With HSE, we obtain for tetragonal Sr2MnO3Cl(100) surface (P4/nmm) (7.7 Å film) (remark: doubtful: it includes the strain energy of another functional's geometry) a γ_surf of 0.68 J/m^2.
Calculations on hexagonal Au3Cu(10-11) surface (P63/mmc) (10.1 Å film) with EAM (force field) yield a γ_surf of 1.49 J/m^2.
With r²SCAN, we obtain for cubic Ni2B(110) surface (Fm-3m) (8.5 Å film) a γ_surf of 2.30 J/m^2.
With r²SCAN, we obtain for cubic double perovskite Ba2YNbO6(110) surface (11.9 Å film) a γ_surf of 1.39 J/m^2.
With r²SCAN, we obtain for tetragonal UIrSi3(100) surface (I4mm) (8.2 Å film) a γ_surf of 1.43 J/m^2.
Calculations on tetragonal SrCuGe(100) surface (I41md) (8.6 Å film) with HSE (remark: doubtful: it includes the strain energy of another functional's geometry) yield a γ_surf of 0.94 J/m^2.
Calculations on hexagonal Sc3CoIn(10-10) surface (P63/mmc) (11.8 Å film) with r²SCAN+rVV10 (remark: doubtful: it includes the strain energy of another functional's geometry) yield a γ_surf of 1.15 J/m^2.
Calculations on rocksalt YSe(001) surface (11.4 Å film) with GGA-PBEsol yield a γ_surf of 0.52 J/m^2.
With r²SCAN, we obtain for monoclinic In2GaTe3(100) surface (C2/m) (6.4 Å film) a γ_surf of 0.35 J/m^2.
With SevenNet-l3i5 (machine-learned potential), we obtain for orthorhombic ScGe3(001) surface (Cmcm) (7.6 Å film) a γ_surf of 0.85 J/m^2.
Calculations on hexagonal Ti3In3Al2(10-10) surface (P-62m) (12.8 Å film) with GGA-PBEsol yield a γ_surf of 1.47 J/m^2.
Calculations on orthorhombic CsPdCl3(110) surface (Ibam) (8.3 Å film) with GGA-PBEsol yield a γ_surf of 0.15 J/m^2.
Calculations on D1a WNi4(101) surface (11.9 Å film) with MEAM (force field) yield a γ_surf of 2.03 J/m^2.
Calculations on tetragonal AgIn2AsSe2(100) surface (I-4m2) (4.3 Å film) with WC (remark: doubtful: it includes the strain energy of another functional's geometry) yield a γ_surf of 0.36 J/m^2.
Calculations on monoclinic Y2Pd2Cu3(100) surface (C2/m) (4.4 Å film) with PET-MAD-S 1.6 (machine-learned potential) yield a γ_surf of 1.30 J/m^2.
Calculations on monoclinic Sr2ScSbO6(010) surface (P21/c) (5.7 Å film) with r²SCAN yield a γ_surf of 1.35 J/m^2.